Simulation summary

Formula	Space group	System	Theory	Remark	ΔE<sub>f</sub> [eV per atom]
hexagonal Ti<sub>2</sub>PI	P-6m2, no. 187	-	PET-OMat-S (machine-learned potential)	-	-0.7
PbMgSe2	P63mc	-	PBEsol	-	-0.7
monoclinic PbSnSTe	Pm, no. 6	2 + 2 superlattice	r²SCAN	doubtful: it includes the strain energy of another functional's geometry	-0.4
BiSbSe3	-	sheet	PBEsol+D3	-	-0.3
HgZnS2	R3m	-	PBEsol+D3	-	-0.5
ordered Hf0.5Ti0.5W0.5Mo0.5Si2	Pm, no. 6	2/2 superlattice	PBEsol	-	-0.4
ZrTe2	-	sheet	SevenNet-l3i5 (machine-learned potential)	doubtful: it includes the strain energy of another functional's geometry	-0.9
monoclinic Zr<sub>2</sub>Ta<sub>2</sub>Si<sub>3</sub>Ge	Pm, no. 6	-	PBEsol	-	-0.4
tetragonal IrRe<sub>3</sub>	I4/mmm, no. 139	-	PBEsol	-	-0.1
orthorhombic CdLaLiSbAs	Pmmm, no. 47	1 + 1 superlattice	PBEsol	-	-0.7
trigonal Li<sub>2</sub>F	P-3m1, no. 164	-	SCAN	doubtful: it includes the strain energy of another functional's geometry	-2.0
orthorhombic WGeSi	Cmcm, no. 63	-	LDA	-	-0.2